(100) surface of silicon, initially bare with p(2×2) buckled dimers, after addition of 10.2 chlorine atoms per square nanometer, one impact of a neutral 5 eV H atom, incident along the normal, aimed at a point 0.1 Å from the highest Si atom, on a line that passes 1.85 Å from Cl 1.0 Å above the top and 0.10 Å from Si at the top, slab at 0 K
functional: r2SCAN molecular dynamics
remark: not checked against measurements; one trajectory, not a mean
kinetic energy of the scattered H: 4.47 eV
E_out/E_in for reflected H: 89.5 %
exit angle of the scattered H from the surface normal: 18 degrees
θ_scat of reflected H (measured from the incident direction): 162 degrees